DFT results

Q: What does r2SCAN give for 2H-Ag (+1.5% biaxial strain in the (11-20) plane, other dimensions held)?
A: The density of states within about 0.2 eV of the Fermi energy is 0.278 states/eV per atom and the average electron speed at the Fermi level is 13.89 10⁵ m/s.

Q: What does PBEsol give for Cu2MnPbTe4 (I-42m) (at 4 GPa)?
A: The density of states within about 0.2 eV of the Fermi energy is 0.357 states/eV per atom, the spin polarisation near the Fermi level is 38.43 % and the largest local spin magnetic moment μ_spin is 3.454 Bohr magnetons.

Task: estimate the LDA result for molybdenum titanium carbide (MoTiC₂) (P-3m1).
Answer: density of states within about 0.2 eV of the Fermi energy 0.509 states/eV per atom and average electron speed at the Fermi level 3.054 10⁵ m/s

Task: estimate the LAK result for hexagonal Ni₂In (P6₃/mmc) (at 10 GPa) (remark: doubtful: the average over energy may be far from the value at the Fermi level itself, and can even change the other way).
Answer: density of states within about 0.2 eV of the Fermi energy 0.591 states/eV per atom

Q: What does LDA give for the Th-Sn-Bi compound Th₂Sn₃Bi₃ (R-3m) (+3% uniaxial strain along [0001]) (remark: doubtful)?
A: The density of states within about 0.2 eV of the Fermi energy is 0.677 states/eV per atom.

Task: estimate the PBE result for Zr2NbRu3Si3 (Amm2) (-2% uniaxial strain along [010]).
Answer: density of states within about 0.2 eV of the Fermi energy 0.591 states/eV per atom

Q: What does optB88-vdW give for lead germanide (Pb₃Ge₇) (Cm)?
A: The density of states within about 0.2 eV of the Fermi energy is 0.125 states/eV per atom.

Task: estimate the r2SCAN result for hafnium germanide (Hf₃Ge) (Pm-3n).
Answer: density of states within about 0.2 eV of the Fermi energy 1.077 states/eV per atom, isotropic shear modulus μ (Hill approximation) 50.94 GPa, Young's modulus (Voigt–Reuss–Hill average) 133.9 GPa, C11 237.1 GPa, C12 61.35 GPa and C44 34.79 GPa

Task: estimate the LAK result for tetragonal FeSi₂ (-0.75% uniaxial strain along [100]).
Answer: density of states within about 0.2 eV of the Fermi energy 0.308 states/eV per atom, average electron speed at the Fermi level 2.768 10⁵ m/s, ΔE vs. the undeformed cell 0.864 meV/atom and σ (uniaxial, tension positive) -2.773 GPa

Q: What does PBE give for ordered W₀.₅Mo₀.₅O₃ (P4/mmm)?
A: The density of states within about 0.2 eV of the Fermi energy is 0.077 states/eV per atom.

Task: estimate the r2SCAN result for titanium zirconium molybdenum carbide (Ti₂ZrMoC₄) (C2/m) (+2.25% biaxial strain in the (001) plane).
Answer: density of states within about 0.2 eV of the Fermi energy 0.338 states/eV per atom, ΔE vs. the undeformed cell 19.26 meV/atom and average in-plane stress (tensile positive) 12.19 GPa

Q: What does r2SCAN+rVV10 give for LaIr3Si2 (P6/mmm) (on the lattice of LaIr3Ge2)?
A: The density of states within about 0.2 eV of the Fermi energy is 0.342 states/eV per atom.